Simulation summary

We ran r2SCAN on r2SCAN+rVV10 geometries on an unsupported (101) nanosheet comprising 5 cationic layers of t-Hf0.5Zr0.5O2 (P42/nmc) (indices defined for lattice constants 3.6, 3.6, 5.2 Å, hafnium and zirconium occupying alternate planes, double-sided adsorption with 2 H2O per side in a 45 Å² cell) (remark: not checked against measurements; it may have no barrier to the lower form; only metastable) and found that its E_form from bulk monoclinic P21/c and free molecular H2O at 0 K is 196.7 meV per cation. We ran one-shot HSE06 on r2SCAN+rVV10 orbitals and geometries on an unsupported (-111) nanosheet comprising 5 cationic layers of m-ZrO2 (P21/c) (with 1 adsorbed H2O per face in a 44 Å² surface unit cell) (remark: not checked against measurements) and found that its E_form from bulk monoclinic P21/c and free molecular H2O at 0 K is 172.0 meV per cation.